amorphous InGaZnO₄ (a-InGaZnO₄), In atom (neighbours O at 2.18, 2.20, 2.22, 2.22, 2.25 and 2.32 Å; nearest metal Zn at 3.06 Å; 3.92 Å from the defect) at an O vacancy (charge +1; the missing O was bonded to 2 In and 2 Zn; nearest metals In at 2.1 Å, Zn at 2.4 Å, In at 2.4 Å, Zn at 2.8 Å and Zn at 3.8 Å) by DFT-r2SCAN (remark: not checked against measurements; a learned potential made the glass; it may ionize in a larger cell; this method's Ga and In couplings were 30 to 70% too small in two measured radicals; the isotropic part lacks core polarization; this form is never the stable one in HSE06) => Fermi contact term for ¹¹⁵In 398 MHz, ¹¹⁵In hyperfine interaction along the principal axis of weakest coupling 395 MHz, principal hyperfine parameter Aii of ¹¹⁵In (second largest in magnitude) 395 MHz, ¹¹⁵In A-tensor principal value (largest by absolute value) 404 MHz